Computed values

Within r²SCAN, an O atom (bonded to 1 In, 1 Ga and 2 Zn; 2.85 Å from the defect) at interstitial H (charge -1; as H on metal; nearest metals Ga at 1.6 Å, Zn at 1.8 Å, Zn at 2.9 Å, Zn at 3.2 Å and Zn at 3.3 Å) in amorphous-phase InGaZnO$_{4}$ (remark: not checked against measurements; a learned potential made the glass; the structure isn't a minimum in HSE06; usually not the lowest form at this charge; without the cell's charged background, about 0.2 eV higher per unit of positive charge; with the core hole its sign may differ) is found to have an O 1s binding energy shift in the initial-state approximation, relative to the O mean in the pristine film of 0.05 eV and an O 1s binding energy shift in the initial-state approximation, relative to the same atom without the defect of 0.01 eV.

Within r²SCAN, an O atom (bonded to 1 In, 1 Ga and 2 Zn; 2.86 Å from the defect) at interstitial H (charge -1; as H on metal; nearest metals In at 1.8 Å, Ga at 2.7 Å, Ga at 2.7 Å, Zn at 2.8 Å and Zn at 2.9 Å) in amorphous In-Ga-Zn-O (In:Ga:Zn = 1:3:2) (remark: not checked against measurements; a learned potential made the glass; usually not the lowest form at this charge; without the cell's charged background, about 0.2 eV higher per unit of positive charge; with the core hole its sign may differ) is found to have an O 1s binding energy shift in the initial-state approximation, relative to the O mean in the pristine film of 0.60 eV and an O 1s binding energy shift in the initial-state approximation, relative to the same atom without the defect of 0.00 eV.